{"formula": "trigonal PtNiAl3", "sg": "P3m1, no. 156", "xc": "PET-OMat-S (machine-learned potential)", "remark": "without LO-TO splitting", "highest phonon wavenumber at q = 0 (without LO–TO splitting) [cm-1]": 370}
{"formula": "tetragonal ordered Ge0.5Si0.5C", "sg": "P-4m2, no. 115", "xc": "PBE", "remark": "without LO-TO splitting", "highest phonon wavenumber at q = 0 (without LO–TO splitting) [cm-1]": 761}